## triclinic Mg₃Cd₃Se₄Te₂ (space group P1, triclinic)
HSE06 results
calculated widest gap in the density of states around EF: 1.794 eV
calculated ε(lowest unoccupied) − ε(highest occupied): 1.794 eV

## triclinic MnIr₂Ni₆ (space group P1̄, triclinic), (100) face, 8.6 Å slab
TASK results
remark: not the ground state
density of states within about 0.2 eV of the Fermi energy: 1.003 states/eV per atom
spin polarisation in the vicinity of the Fermi level: -65.88 %
maximum local spin moment: 3.993 μ_B

## tetragonal Au₈Ge (space group I4/mmm, tetragonal), (110) face, 6.2 Å slab
LDA results
workfunction: 5.2 eV

## L12 VPd₃, point defect Pb_V, site fraction 1/8
PBEsol+DMFT results
remark: not the ground state
maximum dynamically screened moment of a d shell in the paramagnetic state: 2.020 μ_B
largest instantaneous d-electron local moment: 2.580 μ_B